Simulation summary

Compound & Symmetry & Functional & Remark & Result \\
\hline
tetragonal AlAu5Ba2 & I4mm, tetragonal & r²SCAN & - & dNN(Au–Al) 2.54 Å; dNN(Ba–Au) 3.37 Å \\
MgMn5O8 & I-4m2 & r2SCAN+U shifted to the HSE06 gap & - & index of refraction at 589 nm for light polarized perpendicular to the c-axis 2.29; refractive index along the c axis at 589 nm 1.96 \\
monoclinic In3Ni2Sr2 & C2/m, monoclinic & r²SCAN & - & imaginary part of the interband dielectric function at 0.5 eV 53; imaginary part of the interband dielectric function at 0.75 eV 40; imaginary part of the interband dielectric function at 1 eV 26; imaginary part of the interband dielectric function at 1.25 eV 21; imaginary part of the interband dielectric function at 1.5 eV 19; imaginary part of the interband dielectric function at 2 eV 15 \\
monoclinic YCa2Sr3Te6 & C2/m, monoclinic & r2SCAN+rVV10 & - & dNN(Y–Te) 3.12 Å; dNN(Ca–Te) 3.16 Å; dNN(Sr–Te) 3.27 Å \\
monoclinic RhNi6Mo2 & C2/m, monoclinic & r²SCAN & - & elastic constant C11 392 GPa; elastic constant C12 212 GPa; elastic constant C13 149 GPa; elastic constant C22 350 GPa; elastic constant C23 218 GPa; elastic constant C33 392 GPa \\
Ba2ZnSn2 & C2/m & r²SCAN & - & colour parameter L* 73; a* (CIELAB colour) -1; CIELAB yellow-blue coordinate b* 1; chroma in the CIE L*a*b* colour space 1 \\
orthorhombic Ga2La5Te2 & Cmce, orthorhombic & r2SCAN+rVV10 & - & average partial charge on lanthanum by Bader partitioning 1.24 e; average partial charge on gallium by Bader partitioning -1.66 e; average partial charge on tellurium by Bader partitioning -1.43 e \\
orthorhombic iron(II) niobate (FeNb2O6) & Pbcn, orthorhombic & r2SCAN+U shifted to the HSE06 gap & - & static refractive index n(0) 2.33; electronic dielectric constant 5.41; refractive index at 589 nm 2.46; Δn(λ → ∞) 0.119; Δn at 589 nm 0.181; direct optical absorption onset E_onset at 1 μm⁻¹ 2.53 eV \\
orthorhombic Pt3Pr2Si5 & Ibam, orthorhombic & r²SCAN & - & real part of the relative permittivity at 633 nm 3.4; imaginary part of the dielectric function at 633 nm 18 \\
orthorhombic CuTi2Si4 & Cmcm, orthorhombic & r²SCAN & - & absorption cross section per unit volume of a small sphere in water from 400 to 700 nm 11 μm²/μm³; absorption cross section per unit volume of a small sphere in water from 700 to 1350 nm 4.2 μm²/μm³ \\
YbCoIn5 & P4/mmm & r²SCAN & - & density of states at the Fermi level 0.35 per eV per atom \\
orthorhombic Ru3V5 & Cmmm, orthorhombic & r²SCAN & metallic, and in good metals electrons carry most of the heat & K/μ 2.07; longitudinal speed of sound 6.68 km s⁻¹; speed of sound (transverse waves) 3.62 km s⁻¹; vm 4.04 km s⁻¹; T_Debye 509 K; minimum lattice thermal conductivity 1.4 W/m-K \\